Simulation summary

Formula; Symmetry; Theory; Remark; Result
MgMn(SeO4)2; I-4m2, tetragonal; r2SCAN+U; -; average on-site plus induced spin moment μ_s per Mn 5 μB
FrFe2F6; I41/amd, tetragonal; r2SCAN; -; average on-site plus induced spin moment μ_s per Fe 4.43 μB
TlOsF6; R-3m, rhombohedral; r2SCAN; -; average on-site plus induced spin moment μ_s per Os 3 μB
Ta4Nb3Co6; R-3m, rhombohedral; r2SCAN; -; average on-site plus induced spin moment μ_s per Co 0.82 μB
Ba2La2MnW2O12; R-3m, rhombohedral; r2SCAN+U; -; average on-site plus induced spin moment μ_s per Mn 5 μB
Rb2TaCl4F2; C2/m, monoclinic; r2SCAN+rVV10; -; average on-site plus induced spin moment μ_s per Ta 1 μB
AgPbMn2Cl8; P-1, triclinic; r2SCAN; -; average on-site plus induced spin moment μ_s per Mn 4.49 μB
Ba2FeTiO6; Fm-3m, cubic; r2SCAN; -; average on-site plus induced spin moment μ_s per Fe 3.98 μB
CsK2Mn(PO4)2; C2/m; r2SCAN+U; -; average on-site plus induced spin moment μ_s per Mn 4 μB
Li2NiO2; P-3m1; r2SCAN+U; -; average on-site plus induced spin moment μ_s per Ni 2 μB
Na6VI8; Fm-3m; r2SCAN+U+rVV10; -; average on-site plus induced spin moment μ_s per V 3 μB
NaRuO2F2; P21/c, monoclinic; r2SCAN; -; average on-site plus induced spin moment μ_s per Ru 2.09 μB
TlRuOCl4; C2/m; r2SCAN; With all its spins parallel, the crystal lies 44 meV per spin above this order in r2SCAN+rVV10, which is far less than in the model. So its spins don't follow the model, and none of these values can be relied on; average on-site plus induced spin moment μ_s per Ru 1.13 μB
Co2P3O10; C2/c, monoclinic; r2SCAN+U; -; average on-site plus induced spin moment μ_s per Co 3.5 μB
FeIrBr6; P-31c, trigonal; r2SCAN+U+rVV10; -; average on-site plus induced spin moment μ_s per Fe 5 μB
K3Bi2TiTe6; C2/m, monoclinic; r2SCAN+rVV10; -; average on-site plus induced spin moment μ_s per Ti 1 μB
Cs3KRu2O8; P-3m1; r2SCAN; -; average on-site plus induced spin moment μ_s per Ru 2 μB
Mg2NiO3; P-3m1, trigonal; r2SCAN+U; -; average on-site plus induced spin moment μ_s per Ni 2 μB
FeSn2(BO3)2; C2/m, monoclinic; r2SCAN+U+rVV10; -; average on-site plus induced spin moment μ_s per Fe 4 μB
LiMnHP2O7; P-1, triclinic; r2SCAN+U; -; average on-site plus induced spin moment μ_s per Mn 5 μB
FeAlO(PO4); P21/c, monoclinic; r2SCAN+U; -; average on-site plus induced spin moment μ_s per Fe 4 μB
CrCo2Ru; P4/mmm, tetragonal; r2SCAN; -; "average on-site plus induced spin moment μ_s per Cr 2.38 μB; average on-site plus induced spin moment μ_s per Co 1.97 μB"
Ca2CrAsO6; P21/m, monoclinic; r2SCAN+U; -; average on-site plus induced spin moment μ_s per Cr 3 μB
strontium chromite; P4/mbm, tetragonal; r2SCAN; -; average on-site plus induced spin moment μ_s per Cr 1.84 μB
Ba2ScWO6; R-3m; r2SCAN+U; -; average on-site plus induced spin moment μ_s per W 1 μB
NbNiZn2; I4/mmm, tetragonal; r2SCAN; -; average on-site plus induced spin moment μ_s per Ni 0.66 μB
V2Si2O7; P-1, triclinic; r2SCAN+U; -; average on-site plus induced spin moment μ_s per V 2 μB
LiMnAs; P4/nmm, tetragonal; r2SCAN; -; average on-site plus induced spin moment μ_s per Mn 4.58 μB
TlCrP2O7; P21/c; r2SCAN+U; -; average on-site plus induced spin moment μ_s per Cr 3 μB
MnH2Br6; C2/c, monoclinic; r2SCAN+U+rVV10; -; average on-site plus induced spin moment μ_s per Mn 3 μB
TaNiIr2; P4/mmm, tetragonal; r2SCAN; -; average on-site plus induced spin moment μ_s per Ni 0.70 μB
Sr2MnZrSe5; Cmc21, orthorhombic; r2SCAN; -; average on-site plus induced spin moment μ_s per Mn 4.92 μB